wurtzite AlN doped with 25% Nd on the cation sites, stress-free, one quasi-random Al36Nd12N48 cell; r2SCAN; ε_11^S (static, ⊥ c) 11.50; static dielectric constant along c at fixed strain 13.67
TiAlN2 (I4_1/amd, No. 141), migration of the F interstitial, at rest F takes a site of N and pushes that atom out, in the fastest direction, along [001], under 1 bar of F2, as if the solution stayed dilute and no compound formed; r2SCAN+rVV10 + harmonic transition-state theory on rescaled r2SCAN geometries and vibrations (remark: not checked against measurements; reaching this path from the most stable site may cost more); log₁₀ of the permeability Φ (atoms m⁻¹ s⁻¹) at 100 °C -20.1; log₁₀ of the permeability Φ (atoms m⁻¹ s⁻¹) at 400 °C -3.2; log₁₀ of the permeability Φ (atoms m⁻¹ s⁻¹) at 800 °C 4.7